Cd1 Te1 by HSE06 => computed smallest valence-to-conduction band gap at the same k-point 1.374 eV; vs observed: band gap = 1.5 eV (zinc blende)
orthorhombic Ge3 O8 Si1 [Immm], under uniaxial strain of -3.6% in the [100] direction, other dimensions fixed by rigid-ion Morse (force field) => energy difference ΔE with respect to the unstrained lattice 23.97 meV per atom, uniaxial tensile stress (negative in compression) -24.43 GPa